Simulation summary

HSE06 predicts that CaGa2S4 (P21/c) has a calculated smallest direct gap of 3.53 eV and a calculated band gap including spin-orbit coupling of 3.53 eV. In experiments on CaGa2S4 (orthorhombic, Fddd), the band gap is 4.2 eV.